Computed values

Calculations on the (110) surface of Sc2CuAl (P4/mmm) (ending in Sc2CuAl over Sc2CuAl) with r2SCAN yield a half the trace of the surface stress tensor (tensile positive) of 1.5 N/m.

With r2SCAN, we obtain for a (100)-oriented surface of cubic GaAl3P4 (P-43m, no. 215) (terminated by Ga (out of GaAl) over 2 P, from the bulk band edges) an IP of 5.52 eV.